{"compound": "diffusion of O toward the bulk at the Co/Si-terminated CoSi₂(110) surface", "system": "O coverage 4.9 nm⁻² (4 per cell), least strongly bound atom, lowest-energy subsurface site at depth ≤ 2.15 Å → lowest-energy site at depth 2.15–4.3 Å, others stay on the surface", "method": "BEEF-vdW on rescaled rev-vdW-DF2 geometries", "remark": "not checked against measurements; a whole plane shifted sideways, so it may depend on the slab's size; not the effective barrier, as the route passes a lower minimum that would trap the atom", "saddle-point energy relative to the initial site, ZPE not included [eV]": 0.66}